Computed values

hexagonal AcN (actinium mononitride) (P6_3mc) was studied in r2SCAN+rVV10, where its relative total energy ΔE of the NaCl-type polymorph equals -29 meV atom⁻¹. InN (F-43m) was studied in r2SCAN+rVV10, where its relative total energy ΔE of the NaCl-type polymorph equals 120 meV atom⁻¹. Within r²SCAN, ZB gallium(III) arsenide is found to have a relative total energy ΔE of the NaCl-type polymorph of 419 meV atom⁻¹. hexagonal BaO (barium monoxide) (P6_3/mmc) was studied in r2SCAN+rVV10, where its relative total energy ΔE of the NaCl-type polymorph equals -69 meV atom⁻¹.